crystal	symmetry	system	method	remark	result
Sn5Te6	C2/m, #12	In_Sn (site 1 of 3), 1 out of 15	rVV10	-	near-Fermi-level density of states (DOS, window half-width ≈ 0.4 eV) 0.498 states/eV per atom
TaNi9Sb2	P4/mmm	Nb substituting for Ta, 1 in 4	DFT-r2SCAN	-	a-axis length 3.673 Å; c-axis length 11.04 Å; average distance from the impurity site to the 12 nearest atoms 2.565 Å; change in cell volume per atom 0.030 %
In4N2PAs	P3m1, #156	Ge_P, 1 out of 4	SOGGA11	-	near-Fermi-level density of states (DOS, window half-width ≈ 0.4 eV) 0.146 states/eV per atom
Ag4TeO5	I4/m, #87	-	DFT (LDA)	-	computed E_gap 0.00 eV
Ca2RhPt3Si4	P-4m2	-	DFT-HSE06	-	near-Fermi-level density of states (DOS, window half-width ≈ 0.4 eV) 0.307 states/eV per atom
NbS2H	-	Se_S in a sheet, 1 out of 18	DFT-PBEsol	doubtful	VBM depth below vacuum 6.68 eV
ordered PbSe0.375S0.625	P2/m, #10	-	DFT-r2SCAN	-	mean bond length at the S site for 6-fold coordination 3.011 Å
CoPt2Al	I4/mmm, #139	-	PBEsol+DMFT	-	largest lasting magnetic moment of any d shell in the paramagnetic regime 1.514 μ_B; largest instantaneous d-shell magnetic moment 1.821 μ_B
Sc4BiAsSe2	P2/m, #10	V_As⁰, 32-atom host supercell	mBEEF	-	near-Fermi-level density of states (DOS, window half-width ≈ 0.4 eV) 0.501 states/eV per atom
FeBi2	I4/mcm	Sn substituting for Bi, 1 in 16	rMS-RPBEl	doubtful	cell spin magnetic moment 20.15 μ_B
CsPbI2Cl	Pmn2_1, #31	-	PET-MAD-S 1.6 (machine-learned potential)	-	mean atomic volume 42.0 Å^3/atom
Hf2SnSe5Te	Cm, #8	Sn_i⁰, 27-atom supercell, referenced to the pure elements	optB88-vdW	doubtful: it includes the strain energy of another functional's geometry	defect formation enthalpy ΔH_f -0.09 eV
Sc3Pd2Zn3	P-62m	-	r2SCAN+D3(BJ)	-	near-Fermi-level density of states (DOS, window half-width ≈ 0.2 eV) 0.583 states/eV per atom
NaHS	Pmc2_1, #26	-	GW (G₀W₀@HSE06)	-	reflectance (589 nm) 5.086 %; index of refraction n for 589 nm light 1.582; extinction coefficient κ (λ = 589 nm) 0.000; index of refraction n for 193 nm light 1.908; extinction coefficient κ (λ = 193 nm) 0.138
Hf3MoRu2	P4/mmm, #123	(110) surface plane, 11.4 Å thick	MS-B86bl	doubtful: it includes the strain energy of another functional's geometry	specific surface energy 2.47 J/m^2
MnZnF4	P21/c	(010) surface, 7.2 Å film	DFT-PBEsol	not the ground state	CBM depth below vacuum 4.34 eV
Ta3NbFe12	Im-3m	-	DFT-PBEsol	-	E_f -0.06 eV per atom
Sb6SeTe8	C2/m, #12	ultrathin sheet, 1-layer-thick film	PET-OMat-S+D3(BJ) (machine-learned potential)	-	cleaving energy 0.39 J/m^2
NiSiP2	P-4m2, #115	V_P⁰, 32-atom host supercell	PBEsol+DMFT	-	largest lasting magnetic moment of any d shell in the paramagnetic regime 0.172 μ_B; largest instantaneous d-shell magnetic moment 1.032 μ_B
ordered Cs0.5K0.5MgSb0.25As0.75	I4mm, #107	-	DFT-HSE06	-	computed E_gap 1.59 eV
Ag6Al	R-3, #148	(11-20) surface plane, 7.6 Å thick	DFT-HSE06	-	computed E_gap 0.00 eV
Mg4Pt2PdAu	R-3m	(10-10) surface, 5.2 Å film	DFT-PBEsol	-	work function φ 4.04 eV
Mn5B2Ge	Fmmm, #69	S_B, 1 out of 8	DFT-PBEsol	-	substitutional energy 1.07 eV
InGaSSe	P3m1	sheet, 1 layer	r2SCAN+D3(BJ)-ATM	-	orientationally averaged effective hole mass (harmonic average) 0.305 mₑ